Relaxed structures from a DFT study of MoO2Cl2 adsorbed on bare NiO(100)

They can include metastable forms and reference structures, such as a clean host or a free molecule. Learned potentials proposed many of the starting structures, and made any amorphous part.

A slab (Cl2MoNi48O50), relaxed in r2SCAN+rVV10 with the first 32 atoms held:
101
Lattice="11.7369 0 0 0 11.7369 0 0 0 25" pbc="T T F"
O 1.479 1.464 5
O 4.413 1.464 5
O 7.348 1.464 5
O 10.282 1.464 5
Ni 0.016 2.931 5.016
Ni 2.951 2.931 5.016
Ni 5.885 2.931 5.016
Ni 8.819 2.931 5.016
O 1.479 4.398 5
O 4.413 4.398 5
O 7.348 4.398 5
O 10.282 4.398 5
Ni 0.016 5.865 5.016
Ni 2.951 5.865 5.016
Ni 5.885 5.865 5.016
Ni 8.819 5.865 5.016
O 1.479 7.332 5
O 4.413 7.332 5
O 7.348 7.332 5
O 10.282 7.332 5
Ni 0.016 8.799 5.016
Ni 2.951 8.799 5.016
Ni 5.885 8.799 5.016
Ni 8.819 8.799 5.016
O 1.479 10.266 5
O 4.413 10.266 5
O 7.348 10.266 5
O 10.282 10.266 5
Ni 0.016 11.733 5.016
Ni 2.951 11.733 5.016
Ni 5.885 11.733 5.016
Ni 8.819 11.733 5.016
Ni 4.403 1.459 7.047
Ni 1.465 4.397 7.044
Ni 1.461 1.466 7.056
Ni 7.332 1.463 7.057
Ni 10.262 1.462 7.051
O 5.867 2.93 7.055
O 8.798 2.931 7.057
O 0.01 2.957 7.094
O 2.911 2.953 7.096
Ni 4.394 4.402 7.071
Ni 7.33 4.398 7.056
Ni 10.262 4.398 7.059
O 0.021 5.839 7.08
O 2.904 5.843 7.101
O 5.866 5.866 7.057
O 8.8 5.869 7.055
Ni 1.466 7.336 7.056
Ni 4.395 7.331 7.053
Ni 7.33 7.332 7.057
Ni 10.266 7.333 7.053
O 2.931 8.805 7.054
O 5.868 8.8 7.051
O 8.8 8.796 7.056
O 11.724 8.803 7.05
Ni 1.462 10.269 7.054
Ni 4.4 10.266 7.056
Ni 7.334 10.264 7.054
Ni 10.263 10.267 7.056
O 2.933 11.732 7.051
O 5.87 11.729 7.051
O 8.795 11.73 7.052
O 11.727 11.732 7.053
O 4.417 1.424 9.072
O 10.217 1.433 9.085
O 1.443 1.46 9.07
O 7.318 1.461 9.112
Ni 5.859 2.928 9.101
Ni 8.774 2.929 9.103
O 4.402 4.386 9.102
O 7.32 4.397 9.112
O 10.248 4.412 9.095
Ni 5.85 5.865 9.103
Ni 8.767 5.865 9.099
Ni 11.669 5.931 9.118
O 7.319 7.332 9.114
O 10.239 7.341 9.104
O 1.417 7.374 9.072
O 4.413 7.368 9.077
Ni 2.91 8.815 9.098
Ni 5.853 8.805 9.098
Ni 8.774 8.802 9.101
Ni 11.712 8.823 9.096
O 1.449 10.279 9.109
O 4.384 10.267 9.111
O 7.319 10.262 9.113
O 10.245 10.266 9.114
Ni 2.914 11.726 9.096
Ni 5.857 11.722 9.097
Ni 8.772 11.726 9.1
Ni 11.71 11.73 9.097
Ni 3.001 2.852 9.17
Ni 11.64 2.871 9.172
Ni 2.968 5.948 9.227
O 1.444 4.52 9.521
O 2.869 2.767 11.248
O 0.086 3.077 11.187
Mo 1.592 3.901 11.414
Cl 2.73 6.079 11.579
Cl 1.326 4.197 13.669
